Computed values

Al2Si2O7 [#15], free carriers (electrons) by HSE06+SOC → (PF/τ)_max (300 K) 2.8 ×10¹⁰ W/(m K² s), (PF/τ)_max (600 K) 7.6 ×10¹⁰ W/(m K² s), (PF/τ)_max (900 K) 14 ×10¹⁰ W/(m K² s)
CaAuAs [#194] by DFT-r2SCAN → vibrational free energy at 50 K 21 meV/atom, vibrational free energy at 100 K 14 meV/atom, vibrational free energy at 200 K -13 meV/atom, vibrational free energy at 298 K -52 meV/atom, vibrational free energy at 600 K -214 meV/atom, vibrational free energy at 1000 K -490 meV/atom